formula & space group & system & method & electron affinity [eV] \\
\hline
Na2Li2NpO5(010) surface & Cm, #8 & 6.7-Å-thick slab & HSE12s & 1.7 \\
La2ZnPtO6(010) surface & P21/c, #14 & 8.6-Å-thick slab & r2SCAN+D3(BJ) & 4.7 \\